Computed values

compound; space group; case; theory; result
BaS3(100); Aea2, #41; 13.7 Å slab; r²SCAN+SOC; conduction band minimum below the vacuum level 3.0 eV
ordered inverse spinel Mg2TiO4; -; titanium-site bismuth, 1 in every 4 substituted; AM05; "computed widest DOS gap near the Fermi level EF 1.514 eV; computed energy of the lowest unoccupied state relative to the highest occupied state 0.000 eV"